First-principles data

Dy2O3 in P-3m1 | r²SCAN | density 9.22 g/cm³; vs experiment: Dy2O3 (Ia-3): density 8300 kg/m³, or 8.3 g/cm³
Pt2Si in I4/mmm | r2SCAN+rVV10 | density 15.13 g/cm³ | energy above competing phases -74 meV/atom | cohesive energy 6.44 eV/atom | states at Fermi level 0.23 per eV per atom; vs experiment: density 15.196 g/cm³ (α, ZrH2 type, at 34 at.% Si, X-ray density)
AlAs2In in Pna2_1 | the study of doping limits (r2SCAN, against HSE06's band edges) | p-type doping limit above the valence-band top -0.59 eV | n-type doping limit below the conduction-band bottom -0.45 eV
SrIrGa4 in Pmma | r²SCAN | density 7.93 g/cm³ | energy above competing phases 37 meV/atom | cohesive energy 3.91 eV/atom | states at Fermi level 0.26 per eV per atom
B2Co5MnPa2 in P4/mbm | r²SCAN | largest atomic moment 3.79 μB | magnetisation 0.65 T | size of the spin polarisation at Fermi level 47 % | lead of parallel spins over the best other order 17 meV per magnetic atom
HfN3O2PSi in P2_1/c | HSE06 | calculated band gap 4.36 eV
CaY4W2O12 in C2/m, (10-1) surface | r²SCAN | surface energy 1.28 J/m²
FI13Nb6 in Aea2 | r2SCAN+rVV10 | volume 34.6 Å³ per atom
AgCaO6SbSn in R-3 | r²SCAN | calculated band gap 1.37 eV
Ba3Pd2 in P6_3/mmc | r²SCAN | shear modulus 10 GPa | Young's modulus 26 GPa
Co3Ir in P2/m | r²SCAN | largest atomic moment 2.02 μB | magnetisation 1.48 T | size of the spin polarisation at Fermi level 35 % | lead of parallel spins over the best other order 19 meV per magnetic atom
CHf in P6_3/mmc | r²SCAN | density 10.71 g/cm³ | energy above competing phases 254 meV/atom | cohesive energy 7.82 eV/atom | states at Fermi level 0.07 per eV per atom; vs experiment: CHf (B1, Fm-3m): cohesive energy 1510 kJ/mol; CHf (rock salt, Fm-3m): density 12.67 g/cm³ (theoretical density)